At the r2SCAN meta-GGA level, a Ga atom (bonded to 5 O; 3.11 Å from the defect) at an O vacancy (charge +2; the missing O was bonded to 3 In and 1 Zn; nearest metals In at 2.2 Å, In at 2.3 Å, In at 2.6 Å, Zn at 2.7 Å and Ga at 3.1 Å) in amorphous InGaZnO4 (cooled at 3 K/ps) (remark: not checked against measurements; a learned potential made the glass; without the cell's charged background, about 0.2 eV higher per unit of positive charge; with the core hole its sign may differ) shows a Ga 1s binding energy shift in the initial-state approximation, relative to the Ga mean in the pristine film of 0.19 eV and a Ga 1s binding energy shift without final-state effects, relative to the same atom in the absence of the defect of 0.18 eV. At the r2SCAN meta-GGA level, a Ga atom (bonded to 5 O; 2.85 Å from the defect) at interstitial H (charge +1; as a hydroxyl; nearest metals Ga at 2.2 Å, Ga at 2.3 Å, Ga at 2.6 Å, Ga at 2.9 Å and Ga at 2.9 Å) in non-crystalline Ga2O3 (remark: not checked against measurements; a learned potential made the glass; includes a lasting rearrangement of the glass; without the cell's charged background, about 0.2 eV higher per unit of positive charge; with the core hole its sign may differ) shows a Ga 1s binding energy shift in the initial-state approximation, relative to the Ga mean in the pristine film of -0.17 eV and a Ga 1s binding energy shift without final-state effects, relative to the same atom in the absence of the defect of 0.02 eV. At the r2SCAN meta-GGA level, a Ga atom (bonded to 4 O; 3.71 Å from the defect) at an O vacancy holding two H (charge +2; as one H on metal and a hydroxyl; the missing O was bonded to 1 Ga and 3 Zn; nearest metals Ga at 1.7 Å, Zn at 2.1 Å, Zn at 2.2 Å, Zn at 2.7 Å and Ga at 3.0 Å) in amorphous In-Ga-Zn oxide (In:Ga:Zn = 1:3:2) (remark: not checked against measurements; a learned potential made the glass; includes a lasting rearrangement of the glass; without the cell's charged background, about 0.2 eV higher per unit of positive charge; with the core hole its sign may differ) shows a Ga 1s binding energy shift in the initial-state approximation, relative to the Ga mean in the pristine film of -0.26 eV and a Ga 1s binding energy shift without final-state effects, relative to the same atom in the absence of the defect of 0.19 eV. At the r2SCAN meta-GGA level, a Ga atom (bonded to 4 O; 3.68 Å from the defect) at an O vacancy holding one H (charge +1; as H on metal; the missing O was bonded to 3 In and 1 Ga; nearest metals In at 1.9 Å, In at 2.5 Å, In at 2.6 Å, Ga at 2.7 Å and Zn at 3.0 Å) in amorphous In-Ga-Zn oxide (In:Ga:Zn = 1:2:1) (remark: not checked against measurements; a learned potential made the glass; includes a lasting rearrangement of the glass; without the cell's charged background, about 0.2 eV higher per unit of positive charge; with the core hole its sign may differ) shows a Ga 1s binding energy shift in the initial-state approximation, relative to the Ga mean in the pristine film of 0.02 eV and a Ga 1s binding energy shift without final-state effects, relative to the same atom in the absence of the defect of 0.04 eV.